We ran r2SCAN on gadolinium iridium germanide (GdIrGe) in Pnma, #62 and found that its density is 12.27 g/cm³, its energy above competing phases is -22 meV/atom, its cohesive energy is 5.95 eV/atom and its states at Fermi level is 0.39 per eV per atom.

In experiments on SrPo (Fm-3m), the density is 6.3 g/cm³ (halite type). When SrPo in Fm-3m is calculated with PBE, the density is 6.05 g/cm³ and the cohesive energy is 3.49 eV/atom.

We ran r2SCAN on potassium sodium tantalum oxide (KNaTa2O6) in R-3, #148 and found that its density is 6.16 g/cm³ and its cohesive energy is 6.36 eV/atom.

When intermetallic Na11Pt2Au7 in C2/m, #12 is calculated with r2SCAN, the density is 8.06 g/cm³, the cohesive energy is 2.66 eV/atom and the states at Fermi level is 0.29 per eV per atom.

We ran r²SCAN+U on manganese iron titanium oxide (Mn2Fe3Ti3O12) in P1, #1 and found that its density is 4.79 g/cm³.

When CoC4N3 in C2/m, #12 is calculated with r²SCAN+rVV10, the density is 2.48 g/cm³, the energy above competing phases is 501 meV/atom and the cohesive energy is 5.79 eV/atom.

We ran r²SCAN+U on LiNiSi2O6 in C2/c, #15 and found that its density is 3.67 g/cm³ and its energy above competing phases is 62 meV/atom.

When Sr3In2P4 (Pnnm) is measured, the density is 4.28 g/cm³ (orthorhombic, X-ray density). When Sr3In2P4 in Pnnm is calculated with r2SCAN, the density is 4.20 g/cm³, the energy above competing phases is -14 meV/atom and the cohesive energy is 3.66 eV/atom.

When HgAuI3 in Cc is calculated with r²SCAN+rVV10, the density is 7.01 g/cm³, the energy above competing phases is 45 meV/atom and the cohesive energy is 1.95 eV/atom.

We ran r2SCAN on RbMn4AsSe3 in Amm2 and found that its density is 3.97 g/cm³, its energy above competing phases is 10 meV/atom and its cohesive energy is 3.60 eV/atom.

We ran r2SCAN on Cu2MnFeS4 in I-42m and found that its density is 4.11 g/cm³, its energy above competing phases is 24 meV/atom, its cohesive energy is 4.04 eV/atom and its states at Fermi level is 0.55 per eV per atom.

When nickel manganese chloride (NiMn2Cl6) in P-31m, #162 is calculated with PBE, the density is 2.72 g/cm³, the energy above competing phases is 8 meV/atom and the cohesive energy is 3.31 eV/atom.

When Mo3Os (Pm-3n) is measured, the density is 13.1 g/cm³ (approximate). We ran r2SCAN on A15 Mo3Os in Pm-3n, #223 and found that its density is 12.94 g/cm³, its energy above competing phases is 26 meV/atom, its cohesive energy is 6.24 eV/atom and its states at Fermi level is 0.91 per eV per atom.

When ordered Zr0.875Ti0.125 in P-6m2, #187 is calculated with r2SCAN, the density is 6.26 g/cm³, the energy above competing phases is 40 meV/atom, the cohesive energy is 5.52 eV/atom and the states at Fermi level is 0.80 per eV per atom.

When BiTeCl in P63mc, #186 is calculated with r²SCAN+rVV10, the density is 6.23 g/cm³, the energy above competing phases is -27 meV/atom and the cohesive energy is 2.84 eV/atom.

When Li2(IO3)2(O2) in P1, #1 is calculated with PBEsol, the density is 3.59 g/cm³.

We ran r2SCAN on Cs3Er2F9 in R3m and found that its density is 5.13 g/cm³ and its energy above competing phases is 71 meV/atom.

When CsHg4Sb3 in P4/mmm is calculated with r2SCAN, the density is 8.66 g/cm³, the energy above competing phases is 60 meV/atom, the cohesive energy is 1.40 eV/atom and the states at Fermi level is 0.30 per eV per atom.

When Mg(NH2)Br in C2221, #20 is calculated with r²SCAN+rVV10, the density is 2.27 g/cm³, the energy above competing phases is -10 meV/atom and the cohesive energy is 3.51 eV/atom.

We ran r2SCAN on GdBeSi in I41md and found that its density is 6.02 g/cm³, its cohesive energy is 4.80 eV/atom and its states at Fermi level is 0.458 per eV per atom.

We ran r2SCAN on Lu6MnAs2 in P-62m and found that its density is 9.97 g/cm³, its energy above competing phases is 63 meV/atom and its cohesive energy is 4.59 eV/atom.

When 2H delafossite CuCrO2 is calculated with r2SCAN, the density is 5.66 g/cm³, the energy above competing phases is -50 meV/atom and the cohesive energy is 5.03 eV/atom.

When As2TeSe2 in Cm, #8 is calculated with r²SCAN+D4, the density is 4.49 g/cm³.

When Na3NiO3 in Cmc21 is calculated with r2SCAN, the density is 3.20 g/cm³, the energy above competing phases is 9 meV/atom and the cohesive energy is 3.72 eV/atom.